crystal	symmetry	functional	calculated bandgap [eV]
silver telluride (AgTe₂)	Pa3̄	r2SCAN meta-GGA	0.00
lanthanum cobalt boride (LaCo₄B₄)	P4₂/n	DFT (PBE)	0.00
CrAsO4	Cmcm	r2SCAN meta-GGA	2.19
Mn₃(BO₃)₂	Cc	HSE06 hybrid DFT	4.02